{"formula": "CBr2S4", "sg": "Pna2_1, orthorhombic", "xc": "rVV10", "E_form [eV atom⁻¹]": -0.1}
{"formula": "Pb4SnS2Se3", "sg": "R3m, rhombohedral", "xc": "PET-OMat-S (machine-learned potential)", "E_form [eV atom⁻¹]": -0.5}
{"formula": "La2SbO2", "sg": "I4/mmm, tetragonal", "xc": "r2SCAN", "E_form [eV atom⁻¹]": -3.0}
{"formula": "CaZn2O3", "sg": "Immm, orthorhombic", "xc": "LDA", "E_form [eV atom⁻¹]": -2.3}
{"formula": "V2CoGa", "sg": "Ama2, orthorhombic", "xc": "PBEsol", "E_form [eV atom⁻¹]": -0.3}
{"formula": "Ti3Se4Te2", "sg": "C2/m, monoclinic", "xc": "r²SCAN+D3(BJ)", "E_form [eV atom⁻¹]": -1.1}
{"formula": "Ni2InBi", "sg": "P4mm", "xc": "PET-OMat-S (machine-learned potential)", "E_form [eV atom⁻¹]": 0.1}
{"formula": "TlAgMnSnBr6", "sg": "R3, rhombohedral", "xc": "r2SCAN", "E_form [eV atom⁻¹]": -1.0}
{"formula": "ScCuTe2", "sg": "R-3m, rhombohedral", "xc": "SG4", "E_form [eV atom⁻¹]": -0.6}
{"formula": "SrCa2N2", "sg": "P-3m1, trigonal", "xc": "WC", "E_form [eV atom⁻¹]": -1.0}
{"formula": "SiO2", "sg": "C2/m, monoclinic", "xc": "RPA@r²SCAN", "E_form [eV atom⁻¹]": -2.9, "expt.": "SiO2 (phase not stated): formation enthalpy = -910.9 kJ/mol (298 K)"}
{"formula": "TiReTe4", "sg": "Pmmn, orthorhombic", "xc": "rev-vdW-DF2", "E_form [eV atom⁻¹]": -0.3}